Within r²SCAN+rVV10, KSc4Te6 [Cmcm, orthorhombic] is found to have a net magnetic moment of 0.00 μB per atom.
pyrochlore Tb2Sn2O7 was studied in the study of doping limits (r²SCAN, against HSE06's band edges), where its n-type doping limit below the conduction-band bottom equals 0.31 eV, its p-type doping limit above the valence-band top equals 1.04 eV and its lower doping limit equals 0.31 eV.
NbCd7Sn8Sb8As8 [P1, triclinic] was studied in hybrid DFT (HSE06), where its theoretical band gap equals 0.00 eV.
russellite Bi2WO6(131) surface was studied in DFT (r2SCAN), where its surface energy equals 0.61 J/m².
Within hybrid DFT (HSE06), CuGa3As2Te2 [P-4m2] is found to have a theoretical band gap of 0.86 eV.
Within DFT (r2SCAN), CaRu2As2 [I4/mmm, tetragonal] is found to have a volume of 18.1 Å³ per atom.
CaZn12 [I4/mmm, tetragonal] was studied in DFT (r2SCAN), where its volume equals 15.3 Å³ per atom.
B6O [R-3m] was studied in r²SCAN+rVV10, where its elongation of the equilibrium shape equals 1.063, its flatness of the equilibrium shape equals 1, its share of the equilibrium shape on its main form of face equals 41 %, its mean surface energy of the equilibrium shape equals 3.17 J/m², its formation energy of a 5 nm particle equals -0.573 eV per atom and its sphericity of the equilibrium shape equals 0.94.
YPtSi(101) surface [Pnma, orthorhombic] was studied in DFT (r2SCAN), where its surface energy equals 1.24 J/m².
MgZn26S27 [F-43m] was studied in r²SCANh, where its volume equals 19.7 Å³ per atom.
Within DFT (r2SCAN), SmCu4Ag [F-43m, cubic] is found to have a density of 9.36 g/cm³, an energy above competing phases of -25 meV/atom and a states at Fermi level of 0.48 per eV per atom.
hexagonal WC [P-6m2] was studied in DFT (r2SCAN), where its shear modulus equals 297 GPa and its Young's modulus equals 715 GPa. Measurements on WC (P-6m2) find a shear modulus of 270 GPa (298 K) and a Young's modulus of 700 GPa (hexagonal).